First-principles data

Q: What does SCAN give for YbMg2SbBi (P3m1)?
A: The V/N is 28.4 A^3/atom.

Task: estimate the DFT-LDA result for Li3Co2NiO6 (C2/m, no. 12) (+1.6% biaxial strain in (001), no Poisson relaxation).
Answer: mean density of states in a window of roughly ±0.4 eV centred on EF 0.482 states/eV per atom, spin polarization near the Fermi level 32.39 % and largest atomic spin magnetic moment 0.834 Bohr magnetons

Q: What does PBE0@PBE give for PbGeO2 (Cm, no. 8) (at a pressure of 2 GPa)?
A: The calculated band gap is 2.77 eV.

Q: What does PET-OMAD-S (machine-learned potential) give for PtNi3Al4 (R3, no. 146) (ε_[0001] = -0.5%, uniaxial)?
A: The V/N is 12.7 A^3/atom.

Q: What does PET-OMAD-S+D3(BJ) (machine-learned potential) give for ordered WSe1.25Te0.75 (P3m1, no. 156) (-1.2% isotropic strain within the (0001) plane)?
A: The V/N is 19.9 A^3/atom.

Task: estimate the PET-OMat-S+D3(BJ) (machine-learned potential) result for CdMnS2 (Cm) (+0.8% uniaxial strain along [100]).
Answer: V/N 23.1 A^3/atom

Experimentally, unstrained BN (hexagonal, P63/mmc) has a band gap of 6.5 eV (approximate).
Task: estimate the LDA (VWN) result for h-BN (P63/mmc) (+1.2% uniaxial strain along [1-100]).
Answer: calculated band gap 3.31 eV

As measured, unstrained GaN (wurtzite, P63mc) has a band gap of 3.42 eV.
Task: estimate the DFT (PBEsol) result for GaN (+3% biaxial strain in (11-20), no Poisson relaxation).
Answer: calculated smallest direct gap 1.174 eV